Computed values

| Compound | Symmetry | Method | Density of states N(E) averaged over approximately E_F ± 0.2 eV [states/eV per atom] | Fermi velocity averaged over the Fermi surface [10⁵ m/s] |
|---|---|---|---|---|
| BaPd2Ga | R-3m | WC | 0.480 | 5.121 |